{"formula": "ordered Mg₀.₇₅Cd₀.₂₅S", "sg": "P4̄3m", "xc": "TM", "energy of mixing from CdS and MgS in the F-43m structure [meV/atom]": -1.963}